gadolinium iron germanide GdFeGe$_{2}$ (Cmcm) by HSE06 (remark: doubtful: it relaxed to a cell whose proportions differ from the given one's by over 8%) -> volume 19.5 Å³ per atom
MgY$_{2}$Ag intermetallic (Amm2) by WC -> calculated band gap 0.00 eV
cesium sodium phosphide Cs$_{2}$NaP (P6$_{3}$/mmc) by LDA (remark: doubtful: it relaxed to a cell whose proportions differ from the given one's by over 8%) -> lowest optical phonon at the zone centre (negative if imaginary) 45.06 cm⁻¹
ZrP$_{2}$O$_{6}$H$_{2}$ (P$\bar{3}$m1), (0001) biaxial strain, ε = -0.8% by LDA (remark: doubtful) -> mean electron effective mass 1.03 electron masses
Cr$_{3}$Au$_{5}$ intermetallic (Cmmm), external pressure of 6 GPa by r²SCAN (remark: not the ground state) -> net magnetic moment 1.58 μB per atom
lithium manganese bismuth oxide LiMnBiO (Pmma) by HSE06 -> net magnetic moment 0.00 μB per atom
Pt$_{5}$LiAg$_{2}$ intermetallic (I4/mmm), biaxially strained by +3% in the (001) plane, cell otherwise fixed by r²SCAN -> calculated band gap 0.00 eV
U$_{2}$Ni$_{2}$In intermetallic (P4/mbm), (001) biaxial strain, ε = +2.4% by PBEsol -> density of states within about 0.2 eV of the Fermi level 2.357 states/eV per atom, spin polarisation near the Fermi level 69.08 %, largest spin moment on one atom 1.050 μB
Hf$_{2}$NbTl intermetallic (Cmcm) by optPBE-vdW -> density of states within about 0.2 eV of the Fermi level 0.921 states/eV per atom
sodium lithium tungsten oxide NaLi$_{2}$WO$_{4}$ (I$\bar{4}$2m) by PET-OMat-S (machine-learned potential) (remark: without LO-TO splitting) -> highest zone-center phonon frequency 755 cm⁻¹
manganese cadmium bismuth sulfide MnCd$_{2}$Bi$_{3}$S$_{6}$ (C2/m) by r²SCAN (remark: not the ground state; doubtful: it includes the strain energy of another functional's geometry) -> formation energy -0.42 eV per atom
scandium indium lead chloride ScInPbCl$_{6}$ (P312), lattice fixed to that of ScInPbBr$_{6}$ by PBEsol -> elastic constant C13 2.64 GPa, elastic constant C33 6.63 GPa, elastic constant C44 2.33 GPa, Poisson's ratio (Hill average) 0.398